{"compound": "MnFe6Co4Al", "space_group": "Pmm2", "system": "(001) surface", "method": "PET-MAD, on structures that it relaxed and DFT didn't", "remark": "on the second side of (001), O nearest to Al and Mn, H to Mn", "activation energy for H2O* dissociation (ML potential energies and geometries) [eV]": 0.72, "energy of the H2O dissociation transition state, optimised and evaluated with a machine-learned interatomic potential [eV]": -0.15}
{"compound": "orthorhombic La15MoO16Se4S8", "space_group": "Pmm2", "method": "r²SCAN", "site magnetic moment (max.) [μ_B]": 1.50, "magnetization [T]": 0.00, "magnetic energy difference ΔE = E_other − EFM (lowest-energy other order) [meV per magnetic atom]": -2}
{"compound": "monoclinic BaLaIrH6Te", "space_group": "P2/m", "method": "r²SCAN", "calculated VBM–CBM gap [eV]": 1.90}
{"compound": "monoclinic arsenic anhydride", "space_group": "P21/c", "method": "HSE06", "calculated VBM–CBM gap [eV]": 3.24}
{"compound": "CaPbCdF6", "space_group": "P-3m1", "method": "r2SCAN+rVV10", "bulk modulus B0 [GPa]": 91}
{"compound": "triclinic Ge6Si6AsS26", "space_group": "P1", "method": "r2SCANh", "total magnetic moment per atom [Bohr magnetons per atom]": 0.00}
{"compound": "CsCl-type LuIr", "method": "r²SCAN", "shear modulus [GPa]": 43, "Young's modulus [GPa]": 119}
{"compound": "orthorhombic CoPd2", "space_group": "Immm", "method": "r²SCAN", "V/N [Å³ per atom]": 13.9}
{"compound": "orthorhombic Sn3I4Br2", "space_group": "Fddd", "method": "r2SCAN+rVV10", "heat of formation [eV atom⁻¹]": -0.60}
{"compound": "orthorhombic LiYGe", "space_group": "Pnma", "method": "r²SCAN", "heat of formation [eV atom⁻¹]": -0.81}
{"compound": "Ti2Ni-type Hf2Co", "method": "r²SCAN", "volumetric mass density [g/cm³]": 12.91, "E_hull (compound itself excluded from the hull) [meV atom⁻¹]": 85, "cohesive energy (E_coh) [eV atom⁻¹]": 6.01, "electronic DOS g(EF) [per eV per atom]": 0.80}
{"compound": "orthorhombic Mg2PtO4", "space_group": "Imma", "method": "derived from HSE06, and from the study of doping limits (r2SCAN, against HSE06's band edges)", "Fermi energy range ΔEF between the two doping limits [eV]": 1.65}
{"compound": "monoclinic Pd2GaGe(11-1) surface", "space_group": "P21/m", "method": "r²SCAN", "work function φ [eV]": 4.48}
{"compound": "trigonal PtGaSe3", "space_group": "P-3m1", "method": "HSE06", "calculated VBM–CBM gap [eV]": 0.92}
{"compound": "Y2O2(SO4)", "space_group": "C2/c", "method": "r²SCAN", "shear modulus [GPa]": 52, "Young's modulus [GPa]": 139}
{"compound": "tetragonal Lu2Mg5O8", "space_group": "I4/mmm", "method": "r²SCAN", "V/N [Å³ per atom]": 11.2}